Simulation summary

## BaNbO6SrTi (F-43m, cubic)
DFT-PBE results
remark: doubtful: it includes the strain energy of another functional's geometry
mixing energy relative to Sr2TiNbO6 and Ba2TiNbO6 in the I4/m structure: 6.078 meV per atom